HSE06 gives Pb4HgS5 (I4) a density of 7.658 g/cm³, a mean distance to the nearest neighbour of 2.776 Å, a lattice constant a of 9.259 Å, a lattice constant c of 6.018 Å and a mean distance from the Hg site to its 5 nearest neighbours of 2.750 Å.

LAK gives LiAgZnBr4 (I-4, tetragonal) a mean electron mass of 0.36 electron masses.

HSE06 predicts that Ti6AuPd (Pm-3) has a density of states within about 0.2 eV of the Fermi level of 0.768 states/eV per atom.

PET-OMat-S (machine-learned potential) predicts that ordered Cd0.75Zn0.25Se0.5Te0.5 (P3m1, trigonal) has a shear modulus (Hill average) of 15.93 GPa, a Young's modulus (Hill average) of 42.24 GPa, an elastic constant C11 of 61.87 GPa, an elastic constant C12 of 31.86 GPa, an elastic constant C13 of 26.18 GPa and an elastic constant C33 of 72.50 GPa.

PET-OMAD-S (machine-learned potential) gives HfSb2 (P4/nmm) (+6.75% shear strain between [110] and [001]) an energy relative to the unstrained cell of 14.61 meV/atom and a shear stress of 2.841 GPa.

vdW-DF3-opt2 gives Al2NP (P-4m2, tetragonal) (remark: without LO-TO splitting) a top optical phonon of 601 cm⁻¹.

BEEF-vdW predicts that CsBrF2 (P63/mmc, hexagonal) has an elastic constant C44 of -0.76 GPa.

PET-OMat-S+D3(BJ) (machine-learned potential) gives Ba3PtO4 (I4/mmm, tetragonal) (+1% equibiaxial strain in (001), other strain components zero) a lowest optical phonon at the zone centre (negative if imaginary) of 45.05 cm⁻¹.

HSE06 predicts that Ni3Al2Bi (P-6m2) has an elastic constant C33 of 266.5 GPa, an elastic constant C44 of 40.61 GPa, a Poisson's ratio (Hill average) of 0.321, a longitudinal speed of sound in a polycrystal of 5.035 km/s, a transverse speed of sound in a polycrystal of 2.584 km/s and an elastic Debye temperature of 345.7 K.

mBEEF gives ZrWIr6 (P4/mmm) a calculated band gap of 0.00 eV.

PBEsol+DMFT gives Ni10SnSb (C2/m) a largest lasting moment of a d shell in the paramagnet of 0.180 μB, a largest instantaneous moment of a d shell of 1.011 μB and a mass enhancement of the quasiparticles of 1.772.

HSEsol predicts that Sc3RuAg2 (P4/mmm, tetragonal) (+1% strain applied along the [001] axis) has a calculated band gap of 0.00 eV.

HSE06 gives KNbO3 (P4mm) a lowest optical phonon at the zone centre (negative if imaginary) of -116.3 cm⁻¹.

r2SCAN predicts that Al2SiS (I-42d, tetragonal) has a volume of 21.6 Å³ per atom.

r2SCAN predicts that Ba2HfS2Se2 (I4/mmm, tetragonal) has a lowest optical phonon at the zone centre (negative if imaginary) of 60.41 cm⁻¹, a mean lattice thermal conductivity at 300 K of 2.191 W/(m K), a lattice thermal conductivity across the c axis at 300 K of 2.546 W/(m K), a lattice thermal conductivity along the c axis at 300 K of 1.481 W/(m K) and a mean lattice thermal conductivity at 300 K with a single isotope of each element of 2.205 W/(m K).

PET-OMAD-S (machine-learned potential) gives ordered MgS0.2Te0.8 (I-4m2, tetragonal) a volume of 30.8 Å³ per atom.